DFT results

single H atom on CoAl(110) (Al/Co termination) with 6.6 preadsorbed AlCl per nm², surface cell area 0.91 nm²
functional: rev-vdW-DF2
smallest bond length between H of the adsorbate and Co of the surface: 1.66 Å